Computed values

Task: estimate the r2SCAN+rVV10 result for a gain peak (mostly the antisymmetric N-C stretch of CH3 bonded to N) in the infrared difference spectrum (after less before, reacting groups only, field normal to the surface, 20 cm-1 line width) of the step La-O-H* + Hf(NMe2)4 → La-O-Hf(NMe2)3* + HNMe2 (earlier: LaCp3 binds at O-H and loses Cp as CpH, then H2O replaces the grafted group's Cp with OH, releasing CpH (twice)) on α-cristobalite SiO2(101) surface with 4.9 single silanol groups per nm² (cell covering 1.6 square nanometres) (remark: not checked against measurements; other bonds also changed, which the equation doesn't show; the product may have lower forms).
Answer: height-matched single-line IR intensity gained per simulation cell 30 km/mol